DFT results

r2SCAN meta-GGA gives Si: silicon with 3 O added, structure beed22 an energy difference ΔE with respect to the starting configuration of -0.59 eV.
PBEsol gives MoS2: monolayer MoS2 with 2 Ni and 1 Re added, and 1 Mo and 1 S removed, structure 88ca0f an energy difference ΔE with respect to the starting configuration of 0.01 eV.
PBEsol predicts that HfO2: monoclinic HfO2 with 1 C, 1 F and 3 H added, and 1 O removed, structure cc5368 has an energy difference ΔE with respect to the starting configuration of -2.69 eV.
r2SCAN meta-GGA gives SiO2: α-quartz with 1 B added, and 1 O and 1 Si removed, in charge state −1, structure 019293 an energy difference ΔE with respect to the starting configuration of -4.51 eV.
PBEsol predicts that SiC: 4H-SiC with 3 Si added and 2 C removed, structure bea9c8 has an energy difference ΔE with respect to the starting configuration of -1.14 eV.
PBEsol predicts that InSe: monolayer InSe with 1 Au and 2 O added, and 1 Se removed, structure add191 has an energy difference ΔE with respect to the starting configuration of -1.90 eV.
PBEsol gives Al2O3: α-Al2O3 with 1 Al and 1 H added, in charge state +2, structure 3b62cb an energy difference ΔE with respect to the starting configuration of 0.88 eV.
PBEsol gives Ge: germanium with 2 C and 1 N added, and 4 Ge removed, in charge state −1, structure bba711 an energy difference ΔE with respect to the starting configuration of -0.73 eV.
r2SCAN meta-GGA predicts that ZrO2: monoclinic ZrO2 with 1 C and 1 Y added, and 1 Zr removed, in charge state −1, structure be8027 has an energy difference ΔE with respect to the starting configuration of -0.18 eV.
r2SCAN meta-GGA predicts that TiN: the TiN(001) surface with 1 O and 2 H added, and 1 Ti removed, structure da1e3b has an energy difference ΔE with respect to the starting configuration of -1.53 eV.
r2SCAN meta-GGA gives In2O3: In2O3 with 4 O added, in charge state −2, structure 2bbfd9 an energy difference ΔE with respect to the starting configuration of -0.47 eV.
r2SCAN meta-GGA gives AlN: AlN with 1 Ge added, and 1 Al and 2 N removed, in charge state −1, structure 2dd49e an energy difference ΔE with respect to the starting configuration of -1.04 eV.